Computed values

SevenNet-0 (machine-learned potential) predicts that tetragonal Sc4CGa2 (I4/mmm) has an elastic constant C44 of 4.20 GPa and a Poisson's ratio (Hill average) of 0.381.